Simulation summary

crystal; symmetry; system; functional; remark; result
LuScB2O6; R-3; +1% uniaxial strain along [0001]; hybrid DFT (HSE06); without LO-TO splitting; top optical phonon 1266 cm-1
InPt2TiSr; I-4m2, #119; -; vdW-DF3-opt1; -; density of states within about 0.2 eV of the Fermi level 1.046 states/eV per atom
Ga2HfMg; P4/mmm, #123; -; PET-OMAD-S (machine-learned potential); -; lowest optical phonon at the zone centre (negative if imaginary) 120.9 cm⁻¹
Al3Cu2Y; P6/mmm, #191; +4.5% shear strain between [0001] and [11-20]; DFT (LDA); -; "density of states within about 0.2 eV of the Fermi level 0.260 states/eV per atom; energy relative to the unstrained cell 9.308 meV/atom; shear stress 4.197 GPa"
W4Ta5; P-3m1, #164; -; r2SCAN+SOC; -; volume 17 Å³/atom
strontium orthogermanate; I4/mmm, #139; +1.5% biaxial strain in the (001) plane, other dimensions held; HSEsol; -; calculated smallest direct gap 4.616 eV
Cu2HgBrCl2I; P1; +1.6% biaxial strain in the (001) plane; DFT (r2SCAN); -; volume 28 Å³/atom
IrKRb2Br6; Fm-3m, #225; -; PBE0-1/3; -; volume 35 Å³/atom
V4N2PAs; P-6m2, #187; -; DFT (PBEsol); -; volume 11 Å³/atom
ordered PbS0.2Te0.8; R3m, #160; -; DFT (PBEsol); -; volume 41 Å³/atom
SnHg7; Fm-3m, #225; -; r2SCAN+SOC; -; volume 25 Å³/atom
AlB3N4; P-4m2, #115; -; PET-OMAD-S (machine-learned potential); -; "mean lattice thermal conductivity at 300 K 189.4 W/(m K); lattice thermal conductivity across the c axis at 300 K 222.9 W/(m K); lattice thermal conductivity along the c axis at 300 K 122.5 W/(m K); mean lattice thermal conductivity at 300 K with a single isotope of each element 209.3 W/(m K)"
ZnAuCuGeS4; I-4, #82; -; DFT (PBEsol); doubtful: the cell and its end members may not have kept one structure; energy of mixing from Cu2ZnGeS4 and Au2ZnGeS4 in the I-4 structure 10.16 meV/atom
ordered CsLi2P0.5Sb0.5; Pmm2, #25; -; GW (G0W0@r2SCAN); -; calculated smallest direct gap 1.730 eV
Na2RbSbO4; I-42m, #121; -; r2SCAN+D3(BJ); without LO-TO splitting; top optical phonon 724 cm-1
ZnAu2SiS4; Pmn2_1, #31; -2.4% biaxial strain in the (001) plane; hybrid DFT (HSE06); doubtful: two programs disagree under PBEsol; calculated smallest direct gap 2.514 eV